Calculated properties

1. alpha-Al2O3, substitutional Se on the O site, charge +1, spin 1/2, about C2 symmetry, nucleus: Al with 5 O at 1.75 to 2.11 Å and 1 Se at 2.18 Å, 2.18 Å from the atom with the most spin, mean of 2 alike: r²SCAN on HSE06 geometries (remark: this charge is never the stable one; the isotropic part lacks core polarization) ²⁷Al isotropic hyperfine coupling constant -16.4 MHz, ²⁷Al anisotropic hyperfine constant b (A∥ = a + 2b) 0.12 MHz
2. wurtzite AlN (P63mc), substitutional Na on the Al site, charge +2, spin 1, about C3v symmetry, nucleus: Al with 4 N at 1.86 to 1.92 Å, 1.92 Å from the atom with the most spin, mean of 3 alike: DD-PBE0 on HSE06 geometries (remark: the ground state is unsure; may be spin-contaminated; the isotropic part lacks core polarization) ²⁷Al isotropic hyperfine coupling constant -12.6 MHz, ²⁷Al anisotropic hyperfine constant b (A∥ = a + 2b) 0.49 MHz